Formula, Symmetry, Case, Functional, Remark, Formation enthalpy [eV]
Sc4Ga2CN, P-3m1, "neutral H interstitial, 32-atom cell, from the pure elements", DFT-LDA, doubtful: it includes the strain energy of another functional's geometry, -0.93
Y2Ni3ZnGa4, P-4m2, "neutral Ni vacancy (5-fold site), 30-atom cell, from the pure elements", HSE, doubtful: it includes the strain energy of another functional's geometry, 0.96
tetragonal Mn3Pd12Sb, "P4/mmm, #123", "neutral antisite Mn on the Pd sublattice (MnPd) (site 5 of 5), 32-atom supercell, referenced to the pure elements", GGA-PBEsol, -, 0.51
triclinic InLa3Sn3, "P-1, #2", "neutral missing La atom (VLa) (7-fold site), 28-atom supercell, referenced to the pure elements", PET-OMat-S (machine-learned potential), -, 2.62
trigonal ordered InP0.5As0.5, "P3m1, #156", "neutral antisite In on the As sublattice (InAs), 36-atom supercell, referenced to the pure elements", HSE, doubtful: it includes the strain energy of another functional's geometry, 0.13
Ba2AuIn4Ge3, P-4m2, "neutral In-on-Ba antisite, 30-atom cell, from the pure elements", BEEF-vdW, doubtful: it includes the strain energy of another functional's geometry, 2.09
rhombohedral AlGa3P3Sb, "R3m, #160", "neutral missing Sb atom (VSb), 32-atom supercell, referenced to the pure elements", vdW-DF2, doubtful: it includes the strain energy of another functional's geometry, -0.07
tetragonal Al4Mo11Nb, "I-42m, #121", "neutral antisite Nb on the Mo sublattice (NbMo) (site 1 of 3), 32-atom supercell, referenced to the pure elements", HSE, doubtful: it includes the strain energy of another functional's geometry, -0.27